Task: estimate the harmonic transition-state theory on RPBE//rev-vdW-DF2 result for the reaction MoO2Cl2* → MoO2Cl* + Cl* on Mo/Si-terminated tetragonal MoSi2(110) (remark: it probably has a faster way to split).
Answer: log10 of the rate constant of the forward reaction in s⁻¹ at 200 °C 10.5, log10 of the rate constant of the forward reaction in s⁻¹ at 300 °C 10.9, log10 of the rate constant of the forward reaction in s⁻¹ at 400 °C 11.3, log10 of the site-normalized backward rate constant in s⁻¹ at unit coverages, 300 °C 9.0 and log10 of the reaction probability per gas-surface collision at 300 °C 0.0